a-Al0.5Si0.3Y0.2O1.65
functional: r2SCAN+rVV10
remark: a learned potential made the glass
density: 3.279 g cm⁻³
Young's modulus (Y): 101 GPa
average cation CN: 4.66
bond length (mean): 1.895 angstrom
formation energy per atom (E_form): -3.26 eV atom⁻¹